Simulation summary

Meep, on r2SCAN predicts that Zr5Si3O (P63/mcm, No. 193) has a contrast of the mask's dense lines of 95.0 % and a mask's difference in best focus between two pitches of 5.7 nm.

Meep, on r2SCAN predicts that BiLa9P6S2 (P2/m, No. 10) has a contrast of the mask's dense lines of 96.6 % and a mask's difference in best focus between two pitches of 5.8 nm.

Meep, on r2SCAN gives Ti2HfO (Cmmm, No. 65) a contrast of the mask's dense lines of 93.4 % and a mask's difference in best focus between two pitches of 11.2 nm.

Meep, on r2SCAN gives FeW3B3 (Cmcm, No. 63) a contrast of the mask's dense lines of 95.7 % and a mask's difference in best focus between two pitches of 5.5 nm.

Meep, on r2SCAN predicts that Ir3Y2Ge5 (P4mm, No. 99) has a contrast of the mask's dense lines of 94.2 % and a mask's difference in best focus between two pitches of 6.7 nm.

Meep, on r2SCAN+rVV10 predicts that Ga3Ir2Ru2Hf (R3m, No. 160) has a contrast of the mask's dense lines of 96.1 % and a mask's difference in best focus between two pitches of 5.4 nm.

Meep, on r2SCAN gives Hf5AuBi2 (I4/mcm) a contrast of the mask's dense lines of 94.4 % and a mask's difference in best focus between two pitches of 5.6 nm.

Meep, on r2SCAN+rVV10 gives In4HgS6 (C2/m, No. 12) a contrast of the mask's dense lines of 95.1 % and a mask's difference in best focus between two pitches of 7.7 nm.

Meep, on r2SCAN gives WTaB2 (Amm2, No. 38) a contrast of the mask's dense lines of 95.3 % and a mask's difference in best focus between two pitches of 5.1 nm.

Meep, on r2SCAN predicts that MnB (Cmcm) has a contrast of the mask's dense lines of 95.9 % and a mask's difference in best focus between two pitches of 6.1 nm.

Meep, on r2SCAN gives Ta4GeTe (P4/nmm) a contrast of the mask's dense lines of 92.7 % and a mask's difference in best focus between two pitches of 8.1 nm.

Meep, on r2SCAN predicts that Zn3Pt3TiHf2 (Cmcm, No. 63) has a contrast of the mask's dense lines of 93.7 %.

Meep, on r2SCAN gives ScIr3B4 (P63/m) a contrast of the mask's dense lines of 96.1 % and a mask's difference in best focus between two pitches of 5.8 nm.

Meep, on r2SCAN gives TaNiB (Pnma) a contrast of the mask's dense lines of 96.6 % and a mask's difference in best focus between two pitches of 5.1 nm.

Meep, on r2SCAN+rVV10 predicts that AgTa2B3 (P-3m1, No. 164) has a contrast of the mask's dense lines of 96.9 % and a mask's difference in best focus between two pitches of 5.4 nm.

Meep, on r2SCAN predicts that NiAs-type SnPt has a contrast of the mask's dense lines of 93.3 % and a mask's difference in best focus between two pitches of 9.3 nm.